Computed values

Crystal, Case, Theory, Remark, Harmonic frequency ω [1/cm]
OH-terminated α-cristobalite SiO₂(101) with 4.9 single Si-OH groups per nm², "band of the bend of OH bonded to Al (mixed with the motion of the slab's own bonds; the lower in wavenumber of 2 such; one mode per cell) at the reacting site before the step Al-O-H* + Hf(NMe2)4 → Al-O-Hf(NMe2)3* + HNMe2 (earlier: AlMe3 monomer binds at O-H and loses Me as CH4, then H2O replaces the grafted group's Me with OH, releasing CH4 (twice)), cell area 1.6 nm²", PBEsol, "such values missed their lab check in r2SCAN+rVV10; less sure, as it couples to atoms that were held", 661
adsorbate-free monoclinic HfO₂(-111), "band of the antisymmetric Mo-Cl stretch of Cl bonded to Hf and Mo (mixed with the skeletal bend at Mo bonded to four Cl and two O; one mode per cell) at the reacting site after the step MoCl5 → MoCl4* + Cl*, cell area 1.3 nm²", r2SCAN+rVV10, "such values missed their lab check in r2SCAN+rVV10; the product may have lower forms; less sure, as it couples to atoms that were held", 314